Simulation summary

crystal & space group & case & method & remark & result & lab value \\
\hline
Fe & Fm-3m & (111) surface, 7.9 Å film & DFT (PBEsol) & doubtful & WF 5.25 eV & Fe (bcc, Im-3m): work function 4.81 eV (single crystal, (111) face, photoemission) \\
(10$\bar{1}$0) hexagonal CoTiSi surface & No. 189 & 20.6 Å thin film & DFT (PBE) & - & density of electronic states g(E) within roughly 0.2 eV on either side of the Fermi level 0.839 states/eV per atom & - \\
(110) tetragonal NiFe$_2$NO surface & No. 107 & 5.9 Å thin film & DFT-LDA & - & WF 4.58 eV & - \\
L10 NiZn & P4/mmm & (110) surface, 5.8 Å film & DFT (PBE) & - & density of electronic states g(E) within roughly 0.2 eV on either side of the Fermi level 0.488 states/eV per atom & - \\
K3BaSe2Cl & P4/mmm & neutral Cl vacancy, 28-atom cell, from the pure elements & DFT (PBEsol) & doubtful & E$_{form}$ 4.20 eV & - \\
Ag & - & (0001) film, about 7 Å thick, with Pd for the outermost Ag & r2SCAN+SOC & - & density of electronic states g(E) within roughly 0.2 eV on either side of the Fermi level 0.723 states/eV per atom & - \\
(100) tetragonal lanthanum silver oxysulfide surface & No. 129 & 8.2 Å thin film & r2SCAN meta-GGA & - & surface energy 0.94 J m-2 & - \\
(110) rock salt lead telluride surface & No. 225 & 13.7 Å thin film & DFT (PBE) & - & calculated bandgap 0.81 eV & bulk PbTe (rock-salt, Fm-3m): band gap 0.3 eV \\
(11$\bar{2}$0) trigonal magnesium phosphide surface & No. 164 & 6.2 Å thin film & DFT (PBE) & doubtful: it includes the strain energy of another functional's geometry & surface energy 0.89 J m-2 & - \\
Ge5Si9 & R3m & Bi substituting for Ge (site 5 of 5), 1 in 15 & DFT (PBEsol) & - & calculated maximum gap around the Fermi energy 0.281 eV; calculated ε(lowest unoccupied) − ε(highest occupied) 0.000 eV & - \\
monoclinic ZnCd$_4$Te$_5$ & No. 8 & As at the Te position (As$_{\mathrm{Te}}$) (site 5 of 5), 1 of 15 replaced & DFT (PBEsol) & - & substitutional energy 1.26 eV & - \\
orthorhombic NbTiB$_2$ & No. 38 & Mo at the Nb position (Mo$_{\mathrm{Nb}}$), 1 of 7 replaced & r2SCAN meta-GGA & - & substitutional energy 0.08 eV & - \\